{"compound": "Ga4 Pd1 Rh1 Sr2", "space_group": "Amm2", "method": "DFT-r2SCAN", "Sr-4d N(E_F) per eV per Sr atom": 0.37, "Rh-4d N(E_F) per eV per Rh atom": 0.52, "Pd-4d N(E_F) per eV per Pd atom": 0.17, "Ga-4s N(E_F) per eV per Ga atom": 0.048, "Ga-4p N(E_F) per eV per Ga atom": 0.43}
{"compound": "IrPd2Sn4", "space_group": "R-3m", "method": "DFT-r2SCAN", "Ir-5d N(E_F) per eV per Ir atom": 0.41, "Pd-4d N(E_F) per eV per Pd atom": 0.19, "Sn-5s N(E_F) per eV per Sn atom": 0.060, "Sn-5p N(E_F) per eV per Sn atom": 0.28}
{"compound": "Ag3 In1 Sr2 Zn4", "space_group": "P-4m2", "method": "DFT-r2SCAN", "Sr-4d N(E_F) per eV per Sr atom": 0.85, "Ag-4d N(E_F) per eV per Ag atom": 0.045, "Zn-3d N(E_F) per eV per Zn atom": 0.007, "In-5s N(E_F) per eV per In atom": 0.045, "In-5p N(E_F) per eV per In atom": 0.74}
{"compound": "Co5 Hf1", "space_group": "P6/mmm", "method": "DFT-r2SCAN", "Hf-5d N(E_F) per eV per Hf atom": 0.57, "Co-3d N(E_F) per eV per Co atom": 1.02}
{"compound": "Ba1 Bi2 In1 Zn1", "space_group": "C2/m", "method": "r²SCAN+rVV10", "Ba-5d N(E_F) per eV per Ba atom": 0.18, "Zn-3d N(E_F) per eV per Zn atom": 0.005, "In-5s N(E_F) per eV per In atom": 0.14, "In-5p N(E_F) per eV per In atom": 0.21, "Bi-6s N(E_F) per eV per Bi atom": 0.028, "Bi-6p N(E_F) per eV per Bi atom": 0.22}
{"compound": "Au2 Ga1 Sc3", "space_group": "P4/mmm", "method": "DFT-r2SCAN", "Sc-3d N(E_F) per eV per Sc atom": 0.76, "Au-5d N(E_F) per eV per Au atom": 0.093, "Ga-4s N(E_F) per eV per Ga atom": 0.026, "Ga-4p N(E_F) per eV per Ga atom": 0.19}
{"compound": "Ir1 O1 Y3", "space_group": "Cmcm", "method": "DFT-r2SCAN", "Y-4d N(E_F) per eV per Y atom": 0.73, "Ir-5d N(E_F) per eV per Ir atom": 0.27, "O-2p N(E_F) per eV per O atom": 0.031}
{"compound": "MnPd5Al2", "space_group": "I4/mmm", "method": "DFT-r2SCAN", "Mn-3d N(E_F) per eV per Mn atom": 0.16, "Pd-4d N(E_F) per eV per Pd atom": 0.21, "Al-3p N(E_F) per eV per Al atom": 0.37}
{"compound": "As1 Pt4 Sb3 Sr2", "space_group": "P-4m2", "method": "DFT-r2SCAN", "Sr-4d N(E_F) per eV per Sr atom": 0.36, "Pt-5d N(E_F) per eV per Pt atom": 0.36, "Sb-5s N(E_F) per eV per Sb atom": 0.061, "Sb-5p N(E_F) per eV per Sb atom": 0.46, "As-4s N(E_F) per eV per As atom": 0.066, "As-4p N(E_F) per eV per As atom": 0.47}
{"compound": "Heusler CuAuZn₂", "method": "DFT-r2SCAN", "Cu-3d N(E_F) per eV per Cu atom": 0.064, "Au-5d N(E_F) per eV per Au atom": 0.055, "Zn-3d N(E_F) per eV per Zn atom": 0.005}
{"compound": "Al2 Dy3 Ni6", "space_group": "Im-3m", "method": "DFT-r2SCAN", "Dy-5d N(E_F) per eV per Dy atom": 0.67, "Ni-3d N(E_F) per eV per Ni atom": 0.35, "Al-3p N(E_F) per eV per Al atom": 0.54}
{"compound": "Ca3 Pd4 Sn7", "space_group": "C2/m", "method": "DFT-r2SCAN", "Ca-3d N(E_F) per eV per Ca atom": 0.30, "Pd-4d N(E_F) per eV per Pd atom": 0.20, "Sn-5s N(E_F) per eV per Sn atom": 0.088, "Sn-5p N(E_F) per eV per Sn atom": 0.42}
{"compound": "Mg1 Ru1 Si1", "space_group": "I4mm", "method": "DFT-r2SCAN", "Ru-4d N(E_F) per eV per Ru atom": 0.14, "Si-3p N(E_F) per eV per Si atom": 0.064}
{"compound": "Al3 Ge4 Nd2", "space_group": "Cmce", "method": "DFT-r2SCAN", "Nd-5d N(E_F) per eV per Nd atom": 0.36, "Al-3p N(E_F) per eV per Al atom": 0.11, "Ge-4s N(E_F) per eV per Ge atom": 0.035, "Ge-4p N(E_F) per eV per Ge atom": 0.14}
{"compound": "CoPt3Bi8", "space_group": "P2/m", "method": "r²SCAN+rVV10", "Co-3d N(E_F) per eV per Co atom": 0.49, "Pt-5d N(E_F) per eV per Pt atom": 0.16, "Bi-6s N(E_F) per eV per Bi atom": 0.033, "Bi-6p N(E_F) per eV per Bi atom": 0.29}
{"compound": "Cu6 Ga2 Pt1", "space_group": "C2/c", "method": "DFT-r2SCAN", "Pt-5d N(E_F) per eV per Pt atom": 0.24, "Cu-3d N(E_F) per eV per Cu atom": 0.10, "Ga-4s N(E_F) per eV per Ga atom": 0.11, "Ga-4p N(E_F) per eV per Ga atom": 0.35}